When an O atom (neighbours In at 2.05 Å (which has 5 O), In at 2.09 Å (6 O), In at 2.16 Å (6 O); 2.6 Å from the defect) at interstitial H (charge -1; as H on metal; nearest metals In at 1.7 Å, Ga at 2.4 Å, In at 2.6 Å, In at 3.1 Å and In at 3.2 Å) in amorphous InGaZnO4 is calculated with r²SCAN ΔSCF (remark: not checked against measurements; a learned potential made the glass; usually not the lowest form at this charge; without the cell's charged background, about 0.2 eV higher per unit of positive charge), the O 1s binding energy relative to the average for oxygen in the defect-free film is -0.55 eV.